At the r2SCAN level, an O atom (bonded to 1 In and 2 Ga; 3.80 Å from the defect) at an O vacancy (charge +2; the missing O was bonded to 1 In and 2 Ga; nearest metals Ga at 2.2 Å, In at 2.3 Å, Ga at 2.7 Å, Ga at 2.9 Å and Ga at 3.3 Å) in amorphous In-Ga oxide (In:Ga = 1:5) (remark: such values missed their lab check; a learned potential made the glass) shows a ¹⁷O quadrupole coupling constant (C_Q) of 6.38 MHz and an asymmetry ηQ of the quadrupole coupling tensor of 0.31. According to optB88-vdW//rev-vdW-DF2, the loss of one H atom from adsorbed CH3CH2OH to the Ru(0001) surface, leaving CH3CHOH* and H*, at a fluorine precoverage of 11.8 atoms per nm² (in-plane cell area 1.02 nm²) (remark: the same calculation in rev-vdW-DF2 missed its lab check on clean surfaces' barriers; includes a transfer of charge that depends on the cell, and is probably overstated) has a transition-state energy relative to the separately adsorbed products of 1.48 eV. At the r2SCAN-D4//ωB97X-D3(BJ) level, the pre-reactive complex for the protonolysis reaction Ga(C2H5)3 + PH3 → Ga(C2H5)2(PH2) + C2H6 in the gas phase (spin singlet) (remark: not checked against measurements) shows an enthalpy minus the summed enthalpies of the isolated reactants, all at 298 K of -39.0 kJ mol⁻¹. According to harmonic transition-state theory on rev-vdW-DF2, RhH(PF3)4* → RhH(PF3)3* + PF3* on NH-precovered Rh(111) (5.7 NH/nm²) (in-plane cell area 1.57 nm²) (remark: this method missed its lab check on clean surfaces' barriers; an adsorbed state may be short-lived; may be too fast, as any rise to the separated fragments isn't counted) has a log10 of the forward rate coefficient in s⁻¹ at 200 °C of 11.0, a log10 of the forward rate coefficient in s⁻¹ at 300 °C of 11.3 and a log10 of the forward rate coefficient in s⁻¹ at 400 °C of 11.5. According to LDA, t-phase HfO2 (space group P42/nmc) with 6.25 cation% Mg and 6.25 cation% Mo (relaxed lattice parameters and positions (zero stress), one Hf28Mg2Mo2O64 SQS, no configurational averaging) (remark: not checked against measurements; the tetragonal cell is distorted, and is tetragonal only on average) has a short lattice constant of the pseudocubic cell of 5.019 Å, an intermediate pseudocubic lattice parameter of 5.019 Å and a pseudocubic long-axis length of 5.092 Å. At the rev-vdW-DF2//r2SCAN+rVV10 level, ZrCl4* on bixbyite In2O3(111) fluorinated to 10.1 F per nm² (not dissociated, surface concentration 0.56E14 cm-2) (remark: not checked against measurements; one of several forms of this termination; a bond of the surface opens) shows an Ead (negative values indicate attraction to the surface) of -1.89 eV. According to r2SCAN, an O atom (bonded to 2 In and 2 Zn; 3.48 Å from the defect) at interstitial H (charge +1; as a hydroxyl; nearest metals Zn at 2.4 Å, Zn at 2.5 Å, In at 2.6 Å, In at 2.7 Å and In at 2.7 Å) in amorphous In-Zn oxide (In:Zn = 1:3) (remark: such values missed their lab check; a learned potential made the glass) has a ¹⁷O quadrupole coupling constant (C_Q) of -2.45 MHz and an asymmetry ηQ of the quadrupole coupling tensor of 0.49. According to r2SCAN, an O atom (of a hydroxyl; neighbours Zn at 1.96 Å (which has 4 O), Ga at 2.11 Å (5 O), Zn at 2.27 Å (5 O); H at 0.974 Å; 0.97 Å from the defect) at interstitial H (charge -1; as a hydroxyl; nearest metals Zn at 2.4 Å, Zn at 2.5 Å, Ga at 2.6 Å, Ga at 2.8 Å and Zn at 3.0 Å) in amorphous Ga-Zn oxide (Ga:Zn = 1:1) (remark: not checked against measurements; a learned potential made the glass; metals trap two of the electrons; includes a lasting rearrangement of the glass; without the cell's charged background, about 0.2 eV higher per unit of positive charge; with the core hole its sign may differ) has an initial-state O 1s core-level binding energy shift relative to the O average in the defect-free film of 0.04 eV and a defect-induced initial-state shift in the O 1s binding energy of the same atom of 0.12 eV. According to r2SCAN+rVV10, an O atom (in C6H5CoO; bonded to C) of the adsorbed product of the step CoCp(CO)2 → Co(C5H5)(CO)* + CO* on bare Al(111) (coverage 0.91 per nm²) (remark: the product may have lower forms) has an oxygen–carbon bond length of 1.17 Å and a perpendicular height above the outermost heavy atom of the adsorbate-free substrate of 2.7 Å. According to HSE06 + transition-state theory with r2SCAN prefactors, hydrogen interstitial (H_i) in a-In-Ga-Zn-O with In:Ga:Zn = 2:2:1 (N = 168 atoms, sample 6) (remark: a learned potential made the glass; the activation energy is too high, to judge by measurements; corrected for the glass's own relaxation) has a lg(D / cm² s⁻¹) at 100 °C for q = +1 of -16.6, a lg(D / cm² s⁻¹) at 200 °C for q = +1 of -13.4, a lg(D / cm² s⁻¹) at 300 °C for q = +1 of -11.4 and a lg(D / cm² s⁻¹) at 400 °C for q = +1 of -10.0. At the r2SCAN level, an O atom (bonded to 1 In, 1 Ga and 1 Zn at 1.83 to 2.09 Å) in a-In–Ga–Zn–O with cation ratio In:Ga:Zn = 4:1:1 (quenched structure 7, no defects) (remark: such values missed their lab check; a learned potential made the glass) shows a ¹⁷O quadrupole coupling constant (C_Q) of 4.62 MHz and an asymmetry ηQ of the quadrupole coupling tensor of 0.62. According to r2SCAN on r2SCAN+rVV10 geometries, a surface N atom (bonded to 4 Si; 1.9 Å below the adsorbate-free surface's top heavy atom; one of 3 alike) beside intact adsorbed HNMe2 on clean β-Si3N4(10-10) surface (adsorbate coverage of 0.76 per nm²) (remark: a bond of the surface opens) has a Bader charge on N in the ground state of -2.30 e, a final-state Bader charge of N, including the core-hole charge of -1.75 e and a range of initial-state N 1s core-level shifts among like atoms (max − min) of 0.06 eV. According to HSE06, the complex formed by a C atom occupying an O lattice site and a Sr atom occupying a Hf lattice site (C_{O}–Sr_{Hf}) in baddeleyite-type HfO2 (charge -1, spin 1/2, on the O site with 3 Hf at a mean 2.08 Å, about C1 symmetry, nucleus: C with 1 O at 1.47 Å and 2 Hf at 2.15 to 2.25 Å, part of the defect and with the most spin) has a ¹³C Fermi contact term a of 76.4 MHz, an axial component b of the carbon-13 hyperfine tensor (A∥ = a + 2b) of 64.3 MHz, a site spin magnetisation (Voronoi-cell integration) of 0.720 electrons, a Ns↑ − Ns↓ in the atom's PAW sphere of 0.023 electrons and an integrated p spin density inside the atomic PAW sphere of 0.345 electrons. At the r2SCAN level, HfO2:Al,Mo (12.5 and 6.25 cat%, respectively) in the monoclinic P21/c phase (relaxed lattice parameters and positions (zero stress), one Hf26Al4Mo2O64 SQS, no configurational averaging) (remark: not checked against measurements) shows a mean electronic dielectric constant of 4.62. At the HSE06 on r2SCAN geometries level, an O atom (bonded to 3 Ga; 3.68 Å from the defect) at interstitial H (charge +1; as a hydroxyl; nearest metals Ga at 2.3 Å, Ga at 2.4 Å, Ga at 2.4 Å, Ga at 2.5 Å and Ga at 2.9 Å) in Ga2O3 (amorphous) (remark: such values missed their lab check; a learned potential made the glass) shows a ¹⁷O quadrupole coupling constant (C_Q) of 5.36 MHz. According to LDA, polar orthorhombic (Pca21) Hf0.5Zr0.5O2 with Gd on 6.25% of the cation sites, Ge on 3.12% of the cation sites and compensating vacancies on 1.56% of the O sites (stress-free, one quasi-random Zr15Hf14Gd2GeO63 cell, single domain, axis 1 the long one and 3 along the polarization as counted from fluorite) (remark: not checked against measurements) has a piezoelectric stress coefficient e31 of -0.91 C/m², a piezoelectric stress coefficient e32 of -1.23 C/m², a piezoelectric stress coefficient e15 of 0.02 C/m² and a piezoelectric stress coefficient e24 of 0.68 C/m². According to r2SCAN, P migration by the interstitial mechanism in AuAl2 in Fm-3m (at rest P takes a site of Au and pushes that atom out, at the highest saddle for diffusion in three dimensions, P next to 3 Al and 3 Au, host Al displaced off the lattice sites) has a ħω of P (softer of two modes perpendicular to the path, fixed host) of 27 meV and a higher P vibrational frequency ħω normal to the jump path in a rigid host lattice of 45 meV. At the PBEsol on rescaled r2SCAN geometries level, Pt2Si in I4/mmm, no. 139 (remark: not checked against measurements) shows a bulk ballistic conductance per unit area along [1-1-1] at 300 K of 0.813 ×10¹⁵ S/m². According to r2SCAN molecular dynamics, one impact of a neutral 25 eV Kr atom on Si(100)-(2×1), with one H on each dimer atom (incident along the normal, on a line that passes 1.92 Å from Si 1.2 Å below the top and 0.14 Å from Si 2.5 Å below the top, slab at 0 K, depths below the host's highest atom, negative above it) (remark: the slab is thin for this impact; one trajectory, not a mean) has a projectile depth at 56.2 fs of 0.89 Å, a projectile depth at 58.4 fs of 0.99 Å, a projectile depth at 137.7 fs of 2.92 Å, a projectile depth at 256.5 fs of 3.34 Å, a projectile depth at 412.7 fs of 2.06 Å and a projectile depth at 538.1 fs of 1.69 Å. According to PBEsol, the solute Zn on the (100) surface of Cu in Fm-3m, no. 225 (stepped (9 -1 1) surface without reconstruction, 11.4 Å terraces, step edges parallel to [011] and decorated with Zn adatoms 7.6 Å apart) has a z − z(unrelaxed step edge) of -0.07 Å, a signed horizontal distance from the ideal, unrelaxed step edge (downhill positive) of 2.46 Å and a shortest Zn-Cu interatomic distance of 2.44 Å. According to r2SCAN + harmonic transition-state theory, interstitial S diffusion in Mo3Si in Pm-3n, no. 223 (remark: not checked against measurements; most of the impurity would be trapped at vacancies, so a measured diffusivity would be lower) has a log10 diffusivity (m²/s, T = 100 °C) of -12.7, a log10 diffusivity (m²/s, T = 400 °C) of -10.0, a log10 diffusivity (m²/s, T = 800 °C) of -8.7, an activation energy for diffusion from the Arrhenius slope at 400 °C of 0.45 eV and a log10 of the diffusion pre-exponential factor D0 (m²/s) at 400 °C of -6.6. According to PBE0-D3(BJ)//ωB97X-D3(BJ), the oxidative addition IrCl(CO)2(g) + CH3CH2I(g) → Ir(C2H5)ClI(CO)2(g) (remark: the same calculation in ωB97M-V missed its lab check on transition metals' reaction enthalpies) has a ΔH_rxn at 298 K of -120.1 kJ mol⁻¹. At the DD-r2SCAN level, an O self-interstitial (O_{i}) in hexagonal La2O3 (total magnetic moment 0 μB for q = 0 and 1 μB for q = -1, metastable configuration at q = 0) (remark: a lower electronic state was found; one charge is never the lowest (negative U); such values missed their lab check) shows an E_rel (q = 0, from the q = -1 geometry) of 2.95 eV. At the HSE06 on r2SCAN geometries level, an O atom (bonded to 1 Ga and 3 Zn at 1.90 to 2.05 Å) in amorphous Ga-Zn oxide (Ga:Zn = 1:5) (defect-free, quenched sample 5) (remark: such values missed their lab check; a learned potential made the glass) shows a ¹⁷O quadrupole coupling constant (C_Q) of -1.71 MHz.